Simulation summary

brannerite-type MgV2O6 / r²SCAN+rVV10 / density 3.76 g/cm3 / energy relative to competing phases -11 meV atom⁻¹ / cohesive energy (E_coh) 5.90 eV/atom
tetragonal Sc4Pt3 (space group P4/mmm), wavelength: 633, thickness: 10 / PBEsol, for the best-conducting or the mean polarisation / lowest plasmon energy (best-conducting or mean polarization) 12.54 eV